Simulation summary

DFT (LDA) run on WReSnSe6 (Cm), +1% biaxial strain in the (001) plane finished: calculated VBM–CBM gap = 0.0 eV
DFT (r2SCAN) run on Ta3Al3C5 (P63/mmc) finished: calculated VBM–CBM gap = 0.0 eV
LDA (VWN) run on PdNiGeSi (Pmn21) finished: calculated VBM–CBM gap = 0.0 eV
HSE06@PBE run on Y2NF2Br (P-6m2), at 3 GPa finished: calculated VBM–CBM gap = 4.0 eV